{"formula": "tetragonal cadmium germanium nitride (1 1 0)", "sg": "I-42d, no. 122", "case": "5.2 Å thick film", "xc": "DFT-HSE06", "CBM depth below vacuum [eV]": 3.97}
{"formula": "orthorhombic calcium peroxide (0 0 1)", "sg": "Immm, no. 71", "case": "6.8 Å thick film", "xc": "DFT-r2SCAN", "CBM depth below vacuum [eV]": 1.80}
{"formula": "rhombohedral Ra₂AsI (11-20)", "sg": "R-3m, no. 166", "case": "9.8 Å thick film", "xc": "r2SCAN+D3(BJ)-ATM", "CBM depth below vacuum [eV]": 1.83}
{"formula": "SrO2", "case": "(100) film, about 10 Å thick", "xc": "DFT-HSE06", "CBM depth below vacuum [eV]": 1.11}
{"formula": "Ag3PTe4", "sg": "Pmn21", "case": "(110) surface, 11.3 Å film", "xc": "HISS", "CBM depth below vacuum [eV]": 4.03}
{"formula": "α-V2O5", "sg": "Pmmn", "case": "(100) surface, 7.1 Å film", "xc": "DFT-PBEsol", "CBM depth below vacuum [eV]": 5.64, "expt.": "V2O5 (Pmmn): electron affinity = 6.46 eV"}
{"formula": "Zn3S2Te", "sg": "P63mc", "case": "(10-10) surface, 10.3 Å film", "xc": "DFT-r2SCAN", "CBM depth below vacuum [eV]": 3.95}
{"formula": "tetragonal ordered InAs₀.₅Sb₀.₅ (1 1 0)", "sg": "I-42d, no. 122", "case": "13.4 Å thick film", "xc": "DFT-PBEsol", "CBM depth below vacuum [eV]": 4.17}
{"formula": "cubic calcium ruthenium hydride Ca₂RuH₆ (1 1 1)", "sg": "Fm-3m, no. 225", "case": "4.1 Å thick film", "xc": "DFT-HSE06", "CBM depth below vacuum [eV]": 0.81}
{"formula": "trigonal strontium lead telluride SrPb₂Te₃ (11-20)", "sg": "P-3m1, no. 164", "case": "9.2 Å thick film", "xc": "HLE16", "CBM depth below vacuum [eV]": 3.48}
{"formula": "monoclinic lanthanum cobalt carbide LaCoC₂ (0 1 0)", "sg": "Cc, no. 9", "case": "5.4 Å thick film", "xc": "DFT-PBEsol", "CBM depth below vacuum [eV]": 2.82}
{"formula": "Hf2SnSe6", "case": "V substituting for Sn in a sheet, 1 in 4", "xc": "DFT-HSE06", "CBM depth below vacuum [eV]": 5.36}
{"formula": "rhombohedral scandium indium selenide ScInSe₂ (11-20)", "sg": "R3m, no. 160", "case": "9.6 Å thick film", "xc": "r2SCAN+SOC", "CBM depth below vacuum [eV]": 3.77}
{"formula": "orthorhombic rubidium tin trichloride (0 1 0)", "sg": "Amm2, no. 38", "case": "19.0 Å thick film", "xc": "HISS", "remark": "doubtful: the cells may differ in a second way, such as a distortion that only some of them made, so their differences needn't come from the stated change", "CBM depth below vacuum [eV]": 2.80}
{"formula": "monoclinic nickel pyrophosphate (1 1 0)", "sg": "C2/m, no. 12", "case": "14.9 Å thick film", "xc": "BEEF-vdW", "remark": "not the ground state", "CBM depth below vacuum [eV]": 6.22}
{"formula": "cubic ordered Si₀.₅Sn₀.₅ (1 1 0)", "sg": "I2₁3, no. 199", "case": "slab thickness 10.1 Å, H-passivated", "xc": "DFT-r2SCAN", "CBM depth below vacuum [eV]": 4.23}
{"formula": "InPS2Se2", "sg": "C2", "case": "(100) surface, 11.8 Å film", "xc": "HSE12s", "CBM depth below vacuum [eV]": 4.15}
{"formula": "orthorhombic yttrium(III) telluride (0 0 1)", "sg": "Fddd, no. 70", "case": "12.9 Å thick film", "xc": "AM05", "CBM depth below vacuum [eV]": 3.74}
{"formula": "orthorhombic potassium sodium phosphide KNa₂P (1 0 0)", "sg": "Pmmn, no. 59", "case": "19.6 Å thick film", "xc": "DFT-PBEsol", "CBM depth below vacuum [eV]": 3.05}
{"formula": "hexagonal LaHBr₂", "sg": "P6₃/mmc, no. 194", "case": "two-dimensional crystal, N = 2 layers", "xc": "HSE06+D3", "CBM depth below vacuum [eV]": 2.72}
{"formula": "chalcopyrite Ga₀.₅Al₀.₅As (1 1 0)", "case": "14.0 Å thick film", "xc": "DFT-r2SCAN", "CBM depth below vacuum [eV]": 4.24}
{"formula": "tetragonal Na₃BrI₂ (1 1 0)", "sg": "I4/mmm, no. 139", "case": "15.7 Å thick film", "xc": "r2SCAN-L", "CBM depth below vacuum [eV]": 1.77}
{"formula": "Cd5Se4Te", "sg": "I-4", "case": "(100) surface, 14.6 Å film", "xc": "r2SCAN+D3(BJ)", "CBM depth below vacuum [eV]": 4.66}
{"formula": "monoclinic copper cadmium aluminum sulfide CuCdAlS₃ (0 1 0)", "sg": "Cm, no. 8", "case": "7.6 Å thick film", "xc": "vdW-DF2", "CBM depth below vacuum [eV]": 3.81}